{"formula": "C-doped BP (F-43m, 3.12% of P sites substituted, 1.3×10²¹ cm⁻³)", "case": "non-SOC calculation, ordered array of neutral impurities, host at its undoped r2SCAN lattice constants", "xc": "DFT-r2SCAN", "remark": "the same calculation in HSE06 missed its lab check", "Drude effective mass for an equal density of holes in the rigid bands of the undoped host [mₑ]": 0.416, "rigid-band unscreened plasma energy of the pristine host at equal hole density [eV]": 2.11}
{"formula": "Si3Ge (P-4m2) with Te on 1.04% of the Si sites (3.8×10²⁰ cm⁻³)", "case": "ordered alloy, periodic array of neutral dopants, site beside 2 Si and 2 Ge, at the undoped r2SCAN lattice, site symmetry mm2, no spin-orbit coupling", "xc": "TASK on r²SCAN geometries", "remark": "the same calculation in HSE06 missed its lab check; another form is close in energy, and other methods may prefer it; the sampled k-points may miss some valleys", "optical mass of the pristine host at the same free-electron density with compensating jellium [mₑ]": 0.430, "intraband plasma frequency of the pure host at equal electron doping with a homogeneous neutralizing background [eV]": 1.55}